Simulation summary

Formula & Symmetry & Functional & Result \\
\hline
Mn₂(SO₄)₃ & C2/c & r2SCAN+U & saturation magnetisation μ_0M_s 0.44 T \\
Cs2CuCrSe4 & Fddd & r2SCAN+rVV10 & saturation magnetisation μ_0M_s 0.047 T; spin polarization at the Fermi level 100 % \\
Ce3BiTe2 & P-3m1 & r2SCAN+rVV10 & saturation magnetisation μ_0M_s 0.059 T; spin polarization at the Fermi level -10 % \\
KEuCuH4 & P21/m & r2SCAN meta-GGA & saturation magnetisation μ_0M_s 0.75 T \\
Cs₃YF₇ & Cm & r2SCAN meta-GGA & saturation magnetisation μ_0M_s 0.047 T \\
Rh₅Pt₇ & C2/m & r2SCAN meta-GGA & saturation magnetisation μ_0M_s 0.40 T; spin polarization at the Fermi level 25 % \\
Tc(HF₂)F₄ & P1̄ & r2SCAN+rVV10 & saturation magnetisation μ_0M_s 0.25 T \\
Fe5Pd7 & C2/m & r2SCAN meta-GGA & saturation magnetisation μ_0M_s 1.23 T; spin polarization at the Fermi level -61 % \\